| formula | space group | system | theory | remark | result |
|---|---|---|---|---|---|
| LuNbO4 | P2/c | - | PBEsol | doubtful: it includes the strain energy of another functional's geometry | formation energy from the elements -3.21 eV atom⁻¹ |
| monoclinic AgCu<sub>3</sub>Ni<sub>2</sub>Sn<sub>2</sub> | #6 | neutral Sn-on-Ni antisite (SnNi) (site 2 of 2), supercell of 32 atoms | r2SCAN | - | density of states within about 0.4 eV of the Fermi energy 0.351 states/eV per atom |
| tetragonal ordered Ga<sub>0.2</sub>Al<sub>0.8</sub>P | #82 | (100) surface, d<sub>slab</sub> = 13.0 Å | HSE06@PBE | - | calculated bandgap energy 1.45 eV |
| hexagonal BiTeCl | #186 | Sb substituting for Te (SbTe), +4.5% biaxial strain in the (0001) plane (indexed on the ordered cell), 12.5% Sb doping | PBE+D4 | doubtful: the moment doesn't fit the electron count, so bands are partly filled on this k-mesh | net spin magnetisation per cell 0.889 μB; maximum local spin moment 0.186 μB |
| trigonal ordered Sn<sub>0.5</sub>Ge<sub>0.25</sub>Si<sub>0.25</sub> | #156 | - | r2SCAN | - | a 4.270 angstrom; length of lattice vector c 14.18 angstrom |
| ScAgGe | P31m | Ga substituting for Ge (next to 6 Ag and 3 Sc), 1 in 18 | r2SCAN | - | density of states within about 0.4 eV of the Fermi energy 0.224 states/eV per atom |
| Pd<sub>2</sub>Pt<sub>2</sub>Te<sub>3</sub>SeS<sub>4</sub> | - | 2D sheet | HSE06@PBE | doubtful | CBM depth below vacuum 3.73 eV |
| fluorite-type SrF<sub>2</sub> | - | (111) surface, d<sub>slab</sub> = 13.2 Å | LDA | - | calculated direct band gap 6.425 eV |
| K2PdCl4 | P4/mmm | neutral Cl vacancy, 28-atom cell | PBEsol | - | net spin magnetisation per cell 0.998 μB; maximum local spin moment 0.581 μB |
| orthorhombic NiCuAl | #44 | (010) surface, d<sub>slab</sub> = 8.3 Å | AM05 | - | vacuum work function 4.10 eV |
| GeS | - | sheet | PBEsol | - | VBM depth below vacuum 5.16 eV |
| orthorhombic TiVGe<sub>2</sub>Si<sub>2</sub> | #22 | (110) surface, d<sub>slab</sub> = 4.1 Å | LDA | - | density of states within about 0.2 eV of the Fermi energy 0.523 states/eV per atom |
| hexagonal Hf<sub>2</sub>S | #194 | neutral N interstitial (N<sub>i</sub>), 24-atom cell, Hf-rich growth conditions | PET-OMAD-S (machine-learned potential) | - | formation energy E<sub>f</sub> -3.95 eV |
| monoclinic Co<sub>3</sub>Pd<sub>4</sub> | #12 | (100) surface, d<sub>slab</sub> = 15.7 Å | LDA | - | surface energy per unit area 2.18 J m⁻² |
| Na3K2F5 | R-3m | neutral F vacancy (site 2 of 3), 30-atom cell, from the pure elements | PBEsol | - | formation energy E<sub>f</sub> 6.40 eV |
| ScYN2 | P4/mmm | (110) surface, 7.0 Å film | PBEsol | - | mean NN distance 2.251 angstrom; geometric slab thickness excluding atomic radii 4.740 angstrom; minimum nearest-neighbour distance 2.164 angstrom |